Simulation summary

| crystal | symmetry | case | functional | remark | result |
|---|---|---|---|---|---|
| orthorhombic intermetallic TaNb3Pt8 | Immm | - | DFT (r2SCAN) | - | cell volume per atom 16 Å3/atom |
| kesterite Cu2ZnGeS4 | I-4 | Pd substituting for Cu (site 1 of 2), 1 in 8 | hybrid DFT (HSE06) | doubtful: it includes the strain energy of another functional's geometry | substitution energy E_sub 1.3 eV |
| (010) monoclinic Ca5As4P4 surface | C2/m | 18.1 Å film | DFT (r2SCAN) | - | surface energy σ 0.6 J/m² |
| rhombohedral intermetallic La4InGa3 | R-3m | - | hybrid DFT (HSE06) | - | density of electronic states g(E) within roughly 0.2 eV on either side of the Fermi level 0.353 states/eV per atom |
| monoclinic KNaRu2O6 (potassium sodium ruthenium oxide) | C2/c | lithium dopant on a sodium site, 25% Li | HISS | not the ground state | calculated max. energy gap near EF 3.296 eV; calculated highest occupied to lowest unoccupied eigenvalue gap 3.296 eV; net μ_spin per cell 8 μB; maximum site-projected spin moment 0.502 μB |
| (101) tetragonal intermetallic Mg4HfAg5 surface | P4/mmm | 6.3 Å film | WC | - | work function 3.4 eV |
| tetragonal intermetallic FeCoAl2 | P4/mmm | gallium dopant on a cobalt site, 1 in 8 | DFT (PBEsol) | - | unit-cell parameter a 4.006 Å; c-axis lattice parameter 2.875 Å; mean dopant–neighbour distance over the 8 closest atoms 2.573 Å; change in average atomic volume 1.559 % |
| CdZnTe2 | P3m1 | neutral Zn interstitial, 36-atom cell, from the pure elements | SevenNet-l3i5 (machine-learned potential) | - | E_f 1.1 eV |
| (110) tetragonal intermetallic HfAuIn surface | I4/mmm | 9.5 Å film | hybrid DFT (HSE06) | - | work function 4.4 eV |
| (100) orthorhombic Cd4HgS4Te surface | Imm2 | 6.4 Å film | vdW-DF-cx | - | IP 5.1 eV |
| tetragonal intermetallic Ti6IrCo | I4/mmm | - | PET-OMat-S (machine-learned potential) | - | K0 137 GPa |
| orthorhombic InAl4N5 (indium aluminum nitride) | Imm2 | neutral nitrogen vacancy defect (next to 2 Al and 2 In), 50-atom cell | DFT (r2SCAN) | - | net μ_spin per cell 1 μB; maximum site-projected spin moment 0.046 μB |